Computed values

1. AsBr5Mg4 (space group P-62m): PET-OMAD-S+D3(BJ) (machine-learned potential) Hill shear modulus 7.89 GPa, modulus of elasticity (Hill average) 21.90 GPa, elastic tensor component C11 40.53 GPa, elastic tensor component C12 38.38 GPa, elastic tensor component C13 12.83 GPa, elastic tensor component C33 84.79 GPa
2. SnGe2O6 (space group C2): SevenNet-0 (machine-learned potential) Hill shear modulus 16.51 GPa, modulus of elasticity (Hill average) 41.66 GPa, ω_max(Γ) of the simulation cell 837.4 cm⁻¹, excess enthalpy over a mechanical mixture of P3221 GeO2 and P3221 SnO2 -12.23 meV/atom, Voigt-Reuss-Hill Poisson ratio ν_VRH 0.261, v_L (polycrystal) 3.463 km s⁻¹
3. AlGaIn2O6 (space group R3): DFT-PBEsol Hill shear modulus 82.67 GPa, modulus of elasticity (Hill average) 217.3 GPa, ω_max(Γ) of the simulation cell 645.6 cm⁻¹, excess enthalpy over a mechanical mixture of R32 InAlO3 and R32 InGaO3 -1.161 meV/atom, Voigt-Reuss-Hill Poisson ratio ν_VRH 0.314, v_L (polycrystal) 6.883 km s⁻¹
4. Al12Cu3Pt (space group Im-3m): EAM (force field) Hill shear modulus 42.02 GPa, modulus of elasticity (Hill average) 109.3 GPa, ω_max(Γ) of the simulation cell 300.3 cm⁻¹, excess enthalpy over a mechanical mixture of Pm-3m CuAl3 and Pm-3m PtAl3 3.138 meV/atom, Voigt-Reuss-Hill Poisson ratio ν_VRH 0.301, v_L (polycrystal) 5.566 km s⁻¹
5. Be4La2YScO10 (space group P1): SevenNet-l3i5 (machine-learned potential) Hill shear modulus 62.69 GPa, modulus of elasticity (Hill average) 150.5 GPa, ω_max(Γ) of the simulation cell 835.1 cm⁻¹, excess enthalpy over a mechanical mixture of Cc Be2LaYO5 and Cc Be2LaScO5 12.94 meV/atom, Voigt-Reuss-Hill Poisson ratio ν_VRH 0.200, v_L (polycrystal) 5.740 km s⁻¹
6. GeSi7Ta2W2 (space group Cm): MACE-MPA-0 (machine-learned potential) Hill shear modulus 153.9 GPa, modulus of elasticity (Hill average) 380.0 GPa, Voigt-Reuss-Hill Poisson ratio ν_VRH 0.234
7. AlIn2Ga9N12 (space group Cm): SevenNet-0 (machine-learned potential) Hill shear modulus 81.11 GPa, modulus of elasticity (Hill average) 210.1 GPa, ω_max(Γ) of the simulation cell 690.2 cm⁻¹, excess enthalpy over a mechanical mixture of Cm InGa3N4 and Cm AlGa3N4 -4.589 meV/atom, Voigt-Reuss-Hill Poisson ratio ν_VRH 0.295, empirical Vickers hardness estimate 12.25 GPa
8. Zr4PtPd3Si3Ge (space group Pm): PET-OMat-S (machine-learned potential) Hill shear modulus 80.95 GPa, modulus of elasticity (Hill average) 207.6 GPa, ω_max(Γ) of the simulation cell 346.6 cm⁻¹, excess enthalpy over a mechanical mixture of Pm Zr4PtPd3Si4 and Pm Zr4PtPd3Ge4 3.740 meV/atom
9. In2Ga3As5 (space group Cm): DFT-PBEsol Hill shear modulus 34.73 GPa, modulus of elasticity (Hill average) 87.92 GPa, Voigt-Reuss-Hill Poisson ratio ν_VRH 0.266, empirical Vickers hardness estimate 5.244 GPa, v_L (polycrystal) 4.472 km s⁻¹, transverse acoustic velocity v_T in polycrystalline form 2.525 km s⁻¹
10. cubic perovskite BaO3Sn: LAK Hill shear modulus 101.8 GPa, modulus of elasticity (Hill average) 251.2 GPa, elastic tensor component C11 280.2 GPa, elastic tensor component C12 95.18 GPa, elastic tensor component C44 108.6 GPa; vs experimental value: shear modulus = 99.9 GPa (cubic, ceramic, 298 K, about 95% dense), Young's modulus = 244 GPa (cubic, ceramic, 298 K, about 95% dense)
11. CdPb3Te4 (space group C2/m): PET-OMat-S (machine-learned potential) Hill shear modulus 14.58 GPa, modulus of elasticity (Hill average) 38.88 GPa, Voigt-Reuss-Hill Poisson ratio ν_VRH 0.334, v_L (polycrystal) 2.761 km s⁻¹, transverse acoustic velocity v_T in polycrystalline form 1.380 km s⁻¹, Debye temperature (elastic) 142.6 K
12. Fe2NNiO (space group I4mm): PET-OMat-S (machine-learned potential) (remark: doubtful: it relaxed to a cell whose proportions differ from the given one's by over 8%) Hill shear modulus 55.13 GPa, modulus of elasticity (Hill average) 139.3 GPa, elastic tensor component C11 224.8 GPa, elastic tensor component C12 29.56 GPa, elastic tensor component C13 48.75 GPa, elastic tensor component C33 181.8 GPa
13. Ti3VO8 (space group C2/m): SevenNet-l3i5 (machine-learned potential) Hill shear modulus 90.61 GPa, modulus of elasticity (Hill average) 238.6 GPa, Voigt-Reuss-Hill Poisson ratio ν_VRH 0.317, v_L (polycrystal) 8.964 km s⁻¹, transverse acoustic velocity v_T in polycrystalline form 4.642 km s⁻¹, Debye temperature (elastic) 703.9 K
14. rock-salt ZnO (space group Fm-3m): DFT-PBEsol Hill shear modulus 64.28 GPa, modulus of elasticity (Hill average) 171.7 GPa, elastic tensor component C11 287.8 GPa, elastic tensor component C12 117.8 GPa, elastic tensor component C44 53.24 GPa, Voigt-Reuss-Hill Poisson ratio ν_VRH 0.336; vs experimental value: ZnO (P63mc): Young's modulus = 124 GPa (298 K); ZnO (wurtzite, P63mc): shear modulus = 45 GPa, Poisson's ratio = 0.357 (single crystal, 293 K, Hill average from single-crystal constants, ultrasonic pulse)
15. zinc-blende AlP (space group F-43m): GFN1-xTB (tight binding) Hill shear modulus 36.70 GPa, modulus of elasticity (Hill average) 92.89 GPa, elastic tensor component C11 99.15 GPa, elastic tensor component C12 49.43 GPa, elastic tensor component C44 47.66 GPa, Voigt-Reuss-Hill Poisson ratio ν_VRH 0.265
16. CdO4S2Zn5 (space group P3m1): DFT (LDA) (remark: doubtful) Hill shear modulus 32.70 GPa, modulus of elasticity (Hill average) 89.63 GPa, elastic tensor component C11 158.0 GPa, elastic tensor component C12 87.47 GPa, elastic tensor component C13 88.92 GPa, elastic tensor component C33 195.9 GPa